Simulation summary

rhombohedral NbZr4C3N2 (No. 166) was studied in r²SCAN, where its formation energy from the elements equals -1.42 eV atom⁻¹.